DFT results

Rb2BiWO4(PO4) [Ibca] / r²SCAN / εs: 12.7
Zr2TiSnO8 [No. 3] / r²SCAN / εs: 25.5
Mg3Te2Se [Cc] / r2SCAN and r2SCAN+rVV10 / εs: 7.1
Bi6O8S [No. 148] / r²SCAN / εs: 32.6
ferroelectric CsH2PO4 / r²SCAN / εs: 5.8; vs measured: CsH2PO4 (P21/m): static permittivity 6.15 (285 K, at 9.5 GHz)
K2CuP2O7 [P-421m] / r2SCAN and HSE06 / εs: 5.5
Cs4Mg3H10 [No. 64] / r²SCAN / εs: 8.2
ilmenite-type NiTiO3 / PBEsol+U / εs: 20.1; vs measured: static permittivity 18 (ceramic)
Ba8Bi4O17 [P1] / r²SCAN / εs: 25.0
La2O2Se [P-3m1] / r²SCAN / εs: 16.1
SrCuMgF6 [No. 163] / r2SCAN and HSE06 / εs: 6.3
C5H8LiNO4 [No. 1] / r2SCAN and r2SCAN+rVV10 / εs: 4.4
CuNbF6 [No. 148] / r²SCAN / εs: 10.9
Sr2SiTe2S2 [No. 11] / r2SCAN and r2SCAN+rVV10 / εs: 12.4
Ba4OF6 [No. 137] / r²SCAN / εs: 8.1
MnCr2Se2S2 [No. 216] / r2SCAN and HSE06 / εs: 10.7
Ga7Te10 [No. 155] / r2SCAN and r2SCAN+rVV10 / εs: 11.8
FeSO3 [No. 148] / r2SCAN+U and HSE06 / εs: 8.5
Cu5O2(AsO4)2 [P-1] / r2SCAN and HSE06 / εs: 9.5
Cs3BiO3 [No. 198] / r2SCAN and r2SCAN+rVV10 / εs: 8.3
CdZn4Te4Se [No. 44] / r2SCAN and r2SCAN+rVV10 / εs: 10.3
Ba2MgBiAs [No. 36] / r2SCAN and r2SCAN+rVV10 / εs: 16.0
gamma-GaSe [No. 160] / r2SCAN and r2SCAN+rVV10 / εs: 8.9; vs measured: GaSe (phase not stated): static permittivity 6.2 (along c)
rhombohedral LaOF [No. 166] / r²SCAN / εs: 14.0